Simulation summary

[HSE06 on r²SCAN geometries] amorphous InGaZnO4 (cooled at 270 K/ps), Ga atom (bonded to 5 O; 3.83 Å from the defect) at an O vacancy (charge 0; the missing O was bonded to 1 In, 2 Ga and 1 Zn; nearest metals In at 1.2 Å, Ga at 1.7 Å, Ga at 2.3 Å, Zn at 2.6 Å and In at 3.6 Å) (remark: such values missed their lab check; a learned potential made the glass): ⁷¹Ga quadrupole coupling C_Q (eQV_zz/h) = 15.5 MHz